monoclinic Sn₃Ge₃Si in Cm, No. 8, neutral V_Sn (site 5 of 6), 42-atom simulation cell by hybrid DFT (HSE06) -> density of states within about 0.4 eV of the Fermi level 0.152 states/eV per atom
Ni6ZnAl8 in R-3, Cu substituting for Al (11-fold site), 1 in 16 by hybrid DFT (HSE06) -> density of states within about 0.4 eV of the Fermi level 0.288 states/eV per atom
orthorhombic ScLaC in Pmmn, No. 59 by r2SCAN+SOC -> density of states within about 0.4 eV of the Fermi level 0.813 states/eV per atom
orthorhombic Al₂Cu₄TiSc in Fddd, No. 70, Hf_Sc, sublattice concentration 1/4 by hybrid DFT (HSE06) -> density of states within about 0.4 eV of the Fermi level 0.261 states/eV per atom
RuIr2Si2 in P-3m1, Au substituting for Ir, 1 in 12 by HISS -> density of states within about 0.4 eV of the Fermi level 0.241 states/eV per atom
tetragonal In₂CuCo in P4/mmm, No. 123, neutral V_Co, 32-atom simulation cell by DFT (PBEsol) -> density of states within about 0.4 eV of the Fermi level 0.485 states/eV per atom, spin polarisation near the Fermi level -3.16 %, largest spin moment on one atom 0.815 μB
Ni12AlSi3 in P4/mmm, Pt substituting for Ni (site 3 of 5), 4.17% Pt by r2SCAN+rVV10 -> density of states within about 0.4 eV of the Fermi level 0.717 states/eV per atom
hexagonal Cu₆Ba₂P₃ in P6̄2m, No. 189, Sr_Ba, sublattice concentration 1/6 by DFT (r2SCAN) -> density of states within about 0.4 eV of the Fermi level 0.223 states/eV per atom
SnW₂TaS₈, P_S (next to 3 W) in a sheet, sublattice concentration 1/32 by WC -> density of states within about 0.4 eV of the Fermi level 0.327 states/eV per atom
hexagonal GaNi₆Ta in P6̄m2, No. 187, neutral V_Ni (site 2 of 2), 24-atom simulation cell by r2SCAN+rVV10 -> density of states within about 0.4 eV of the Fermi level 0.597 states/eV per atom
rhombohedral Ti₇HfC₄N₄ in R3m, No. 160, Fe_Ti (site 4 of 7), 4.76% Fe-doped by r2SCAN+rVV10 -> density of states within about 0.4 eV of the Fermi level 0.279 states/eV per atom, spin polarisation near the Fermi level -3.93 %, net spin moment of the cell 4.401 μB, largest spin moment on one atom 3.404 μB
tetragonal V₅S₄ in I4/m, No. 87 by r2SCAN+rVV10 -> density of states within about 0.4 eV of the Fermi level 0.593 states/eV per atom
monoclinic PdPt₈Ca₂Sr in C2/m, No. 12, neutral V_Pt (7-fold site), 36-atom simulation cell by DFT (PBEsol) -> density of states within about 0.4 eV of the Fermi level 0.606 states/eV per atom
cubic Fe₃As in Pm3̄n, No. 223, Pb_As, sublattice concentration 1/8 by optB88-vdW -> density of states within about 0.4 eV of the Fermi level 0.746 states/eV per atom, spin polarisation near the Fermi level -31.90 %, net spin moment of the cell 53.84 μB, largest spin moment on one atom 2.255 μB
tetragonal Pt₅Ir₄ in I4/mmm, No. 139, neutral V_Pt (next to 4 Ir and 8 Pt), 27-atom simulation cell by hybrid DFT (HSE06) -> density of states within about 0.4 eV of the Fermi level 0.987 states/eV per atom
Sr2Zn3InAl4 in P-4m2, neutral Sr-on-Al antisite (site 1 of 3), 30-atom cell by DFT (PBEsol) -> density of states within about 0.4 eV of the Fermi level 0.368 states/eV per atom